DFT results

Formula; Case; Theory; Remark; Molecular E_ads, negative for exothermic adsorption [eV]
Mo(110) (clean surface); "triisobutylaluminium adsorbed on a full inhibitor layer of (dimethylamino)trimethylsilane (bound by SiMe3(NMe2) → SiC5H14N* + ½ H2; 2.0 per nm²), less one molecule per cell,, in-plane cell area 1.54 nm²"; optB88-vdW//r2SCAN+rVV10; not checked against measurements; -2.12